formula & space group & theory & result \\
\hline
Mg$_{3}$TaIr$_{4}$ & P4/mmm & r2SCAN & particle elongation (Gibbs–Wulff construction) 1; Wulff shape flatness 1.11; ⟨γ⟩_Wulff 2.33 J/m^2; E$_{form}$ (5 nm NP) -0.343 eV atom⁻¹; sphericity of the Wulff shape 0.95 \\
CaMg$_{8}$Cd$_{4}$Zn$_{3}$S$_{16}$ & I-4m2 & r2SCANh & net magnetization 0.00 μB/atom \\